First-principles data

- B20 cobalt monosilicide [P2_13], uniaxial strain ε = +1.2% along [110]: HSE12s theoretical band gap 0.00 eV
- C3GeSi6 [R3m]: PET-OMat-S (machine-learned potential) elastic stiffness coefficient c44 74.59 GPa, Poisson's ratio (Hill) 0.252, Vickers hardness H_V from an empirical formula 10.63 GPa, speed of sound (longitudinal, polycrystalline) 8.100 km/s, isotropic aggregate V_S 4.663 km/s, elastic-constant Debye temperature T_D 636.5 K
- Zn4Cu6VTa [I4/mmm], P = 20 GPa: AM05 D(E) averaged from about 0.4 eV below to about 0.4 eV above E_F 0.448 states/eV per atom
- Sn4SSe3 [R-3m], -3.6% uniaxial strain along [1-100]: DFT-LDA E_strained − E_unstrained 5.988 meV atom⁻¹, uniaxial tensile stress (negative in compression) -2.082 GPa
- BiSc2KO6 [R3], P = 8 GPa: evGW0@r2SCAN theoretical lowest direct band-gap energy E_dir 3.438 eV
- PtTa [P4/mmm]: DFT-LDA (remark: doubtful: it includes the strain energy of another functional's geometry) enthalpy of formation -0.67 eV per atom
- Co2ZrGe2 [I4/mmm]: HSE enthalpy of formation -0.34 eV per atom
- ordered CdS0.8Se0.2 [R3m], P = 2 GPa: HSE lowest optical phonon frequency at Γ (imaginary shown as negative) 26.43 cm^-1
- LaYP2 [P4/mmm]: GGA-PBEsol atomic volume 24.4 Å³ per atom
- WCaF6 [P312]: PET-MAD-S 1.6 (machine-learned potential) (remark: without LO-TO splitting) highest-frequency Γ mode without LO–TO splitting 642 cm^-1
- BaCa3Zn4Ge4 [C2/m]: vdW-DF2 atomic volume 25.6 Å³ per atom
- Pd2Ga3 [P-3m1]: GGA-PBEsol D(E) averaged from about 0.2 eV below to about 0.2 eV above E_F 0.283 states/eV per atom
- Sc2Ge2S7 [C2/m]: GGA-PBEsol isotropic aggregate V_S 2.815 km/s, elastic-constant Debye temperature T_D 331.1 K
- InAu [I4_1/amd]: DFT-LDA D(E) averaged from about 0.2 eV below to about 0.2 eV above E_F 0.394 states/eV per atom
- ordered K0.5Rb0.5NaS [P4mm]: SOGGA11 theoretical lowest direct band-gap energy E_dir 2.757 eV
- Al3CuAg2 [Cmmm]: GGA-PBEsol D(E) averaged from about 0.2 eV below to about 0.2 eV above E_F 0.377 states/eV per atom